Computed values

| Compound | Symmetry | Functional | Result |
|---|---|---|---|
| MgHg3F6 | R32 | an optimally tuned hybrid (PBE-based, with a spin-orbit correction) | computed lowest direct band gap minus fundamental band gap from the optimally tuned hybrid 0.26 eV |
| Ac2 O2 Te1 | I4/mmm | r²SCAN+rVV10 | net spin moment 0.00 μB/atom |